First-principles data

When ZnIn2S4 in P-42m is calculated with r2SCAN, the electron mass (in the ab plane) is 0.21 m_e and the electron mass (along c) is 0.23 m_e.
When CsRb2Pb2F7 in C2/m is calculated with r2SCAN, the electron mass (along c) is 0.58 m_e, the electron mass (along b) is 0.88 m_e and the electron mass (normal to the bc plane) is 0.93 m_e.